Simulation summary

We ran r2SCAN+U on potassium cobalt molybdenum oxide (K16CoMo7O32) (Pm, monoclinic) and found that its cell volume per atom is 18.0 A^3/atom.
We ran the study of doping limits (r2SCAN, against HSE06's band edges) on BeZnSiO4 (R-3, rhombohedral) and found that its p-type Fermi-level pinning energy above the valence-band maximum is 1.28 eV and its upper limit of the Fermi level under n-type doping, measured down from the CBM is 0.66 eV.
We ran r²SCAN on a (111) slab of Li2C2 (dilithium acetylide) (Cmce, orthorhombic) and found that its surface energy per unit area is 0.40 J/m^2.
We ran r2SCAN+U on VNi16Si7O32 (P-43m, cubic) and found that its elastic shear modulus is 103 GPa and its Young's modulus is 267 GPa.
We ran r²SCAN on yttrium rhodium molybdenum oxide (YRhMoO6) (P21/c, monoclinic) and found that its elastic shear modulus is 80 GPa and its Young's modulus is 208 GPa.
We ran r²SCAN on cesium tin fluoride (Cs2SnF4) (I4/mmm, tetragonal) and found that its magnetic moment is 0.00 μ_B/atom.
When ordered AgSn0.25Ge0.75PH3I2Br (P1, triclinic) is calculated with HSE06, the cell volume per atom is 28.5 A^3/atom.
When AlCuTeS (Pmc21, orthorhombic) is calculated with r²SCAN, the bulk modulus B_0 is 71 GPa.
When Ba2O3 (P4/nmm, tetragonal) is calculated with the study of doping limits (r2SCAN, against HSE06's band edges), the p-type Fermi-level pinning energy above the valence-band maximum is -0.04 eV and the upper limit of the Fermi level under n-type doping, measured down from the CBM is 1.56 eV.
When HfSn3O8 (Pmn21) is calculated with r²SCAN, the magnetic moment is 0.00 μ_B/atom.
When B20 chromium monogermanide (P213, cubic) is calculated with PBEsol, the elastic shear modulus is 101 GPa and the Young's modulus is 253 GPa.
When thorium tantalum carbide (ThTa26C27) (Fm-3m, cubic) is calculated with r²SCAN, the bulk modulus B_0 is 323 GPa.
We ran r²SCAN on lanthanum bismuth oxide (La3BiO3) (P42/mnm, tetragonal) and found that its calculated energy band gap is 0.58 eV.
We ran r2SCAN0 on OsSi23O48 (C2/m, monoclinic) (remark: the magnetic order is undecided) and found that its magnetic moment is 0.03 μ_B/atom.
When CsLuSc2Zr2N6 (P63/mmc) is calculated with r²SCAN, the cell volume per atom is 13.8 A^3/atom.
When AuPt5Ti5LuGe6 (R3m, rhombohedral) is calculated with r²SCAN, the bulk modulus B_0 is 149 GPa.
When the (010) surface of La3BC2N (Cmcm) is calculated with r²SCAN, the work function Φ is 1.94 eV.
We ran r²SCAN on a (20-23) slab of ordered Ge0.125Si0.875C (P63mc, hexagonal) (remark: may be polar) and found that its surface energy per unit area is 3.44 J/m^2.
When SiAsS (P-1, triclinic) is calculated with rev-vdW-DF2, the ΔH_f is -0.31 eV atom⁻¹.
When monoclinic yttrium sesquioxide (C2/m, monoclinic) is calculated with HSE06, the magnetic moment is 0.00 μ_B/atom.
When a (001) slab of RhPdAuIn2 intermetallic (Pmc21, orthorhombic) is calculated with r2SCAN+rVV10, the surface energy per unit area is 1.19 J/m^2.
When Pd3Cu21Ag2Au10 intermetallic (C2/m, monoclinic) is calculated with r²SCAN, the ΔH_f is -0.05 eV atom⁻¹.
We ran r²SCAN on AlPS (Pnma) and found that its cell volume per atom is 21.5 A^3/atom.
When zirconium vanadium nitride (Zr4VN) (C2/c, monoclinic) is calculated with r²SCAN, the largest atomic magnetic moment is 1.13 μB, the net magnetization is 0.00 T, the abs(P(E_F)) is 0.00 % and the energy by which FM order is favored over the best competing order is -35 meV per magnetic atom.